LAK on r²SCAN geometries gives an O atom (bonded to 2 Ga and 1 Zn; 3.84 Å from the defect) at an O vacancy holding one H (charge +1; as H on metal; the missing O was bonded to 1 In, 1 Ga and 1 Zn; nearest metals Zn at 1.8 Å, Ga at 2.2 Å, In at 2.2 Å, Ga at 3.2 Å and Zn at 3.7 Å) in low-density amorphous InGaZnO4 (4.75 g/cm³) (remark: such values missed their lab check; a learned potential made the glass) a quadrupole coupling C_Q of ¹⁷O of 4.76 MHz.